Calculated properties

Calculations on a (101) film of Ti4SiBi2 (about 9 Å thick (on the ordered crystal's own axes), with Hf for the outermost Ti) with HSEsol yield a WF of 3.6 eV.
Calculations on an In substitutional on Si (In<sub>Si</sub>) in Mg<sub>2</sub>SiO<sub>4</sub> (P-3m1, #164) (1 of 6 replaced) with PBEsol yield a total spin magnetic moment of the cell of 0.995 Bohr magnetons and a highest spin moment of any atom of 0.159 Bohr magnetons.
Calculations on the (100) surface of In2BSb3 (I-4m2) (8.5 Å film) with GAM yield a WF of 4.1 eV.
With HSEsol, we obtain for a (101)-oriented surface of Sc<sub>5</sub>Ru<sub>4</sub>Pt (P4/mmm, #123) (slab thickness = 9.4 Å) a WF of 3.5 eV.